Calculated properties

InAuTi in P63/mmc, substrate: AlN(0001) / r²SCAN / misfit strain for the best simple lattice match to AlN(0001): 15.4 % / epitaxial strain on AlN(0001) at the optimal symmetry-conserving lattice match: 15.4 % / epitaxial strain on AlN(0001) (best simple symmetry-preserving lattice match): 15.4 % / MCIA on AlN(0001) (mismatch ≤ 2%): 59 Å²
Ir3TiTe6 in P-31c / r²SCAN / largest local moment: 0.92 μB / saturation magnetization: 0.06 T / absolute DOS spin polarization at EF: 82 % / energy of the lowest non-ferromagnetic order relative to the ferromagnetic state: 9 meV per magnetic atom
TaCuGa in Cmcm / r²SCAN / D_calc: 12.27 g/cm³ / decomposition energy ΔEd (compound minus competing phases): -6 meV per atom / cohesive energy (E_coh): 5.15 eV per atom / electronic DOS g(EF): 0.32 per eV per atom
Ba3WN4 in P-421c, no spin / GGA-PBE / formation energy from the elements: -0.79 eV per atom
CsAs4O6F in P1 / r²SCAN+rVV10 / magnetization M: 0.00 μ_B/atom
ZnIr2CeSi in P4/nmm / GGA-PBE / largest local moment: 0.49 μB / saturation magnetization: 0.08 T / absolute DOS spin polarization at EF: 46 % / energy of the lowest non-ferromagnetic order relative to the ferromagnetic state: 1.3 meV per magnetic atom
VCsBr3 in P63/mmc / r²SCAN+U+rVV10 / theoretical direct band gap: 3.13 eV
Cu3PSeS3 in Pmn21, gap: HSE06, wavelength: 589, thickness: 500 / an independent-particle absorption spectrum (r²SCAN+rVV10, shifted to HSE06's gap) / theoretical absorption onset offset E_onset − Eg: 0.21 eV / index of refraction at 589 nm: 3.37 / optical birefringence at 589 nm: 0.082